PtNi5Al6 in Cmmm, (010) face, 12.3 Å film; GGA-PBEsol; work function: 4.81 eV
spinel MgV2O4 in Fd-3m, Ca substituting for V, 25% Ca; DFT-LDA (remark: not the ground state); density of states within about 0.4 eV of the Fermi level: 0.581 states/eV per atom; spin polarisation near the Fermi level: 78.73 %; net spin moment of the cell: 4.945 μB; largest spin moment on one atom: 1.214 μB
In3GaNAs3 in P1, Pb_Ga, 1 in 4; r²SCAN; lattice constant a: 4.088 Å; lattice constant b: 7.033 Å; lattice constant c: 7.096 Å; mean distance from the doped site to its nearest neighbour: 2.321 Å; change in volume per atom: 2.643 %
CuGaOS in P21/c, (001) face, 14.7 Å film; HSEsol; ionization energy: 5.69 eV
Al2Si2O7 in P21/c, (010) face, 9.3 Å film; N12-SX; calculated band gap: 6.29 eV
Ta4VMn5 in P4/mmm, (101) face, 8.8 Å film; r²SCAN; density of states within about 0.2 eV of the Fermi level: 0.592 states/eV per atom
Ga7Te10 in R32, Cu_Ga (site 2 of 3), 1 in 14; DFT-LDA (remark: doubtful: it includes the strain energy of another functional's geometry); substitution energy: 0.60 eV
CrB-type yttrium monosilicide in Cmcm, (001) face, 22.8 Å film; GGA-PBEsol; surface energy: 1.38 J/m²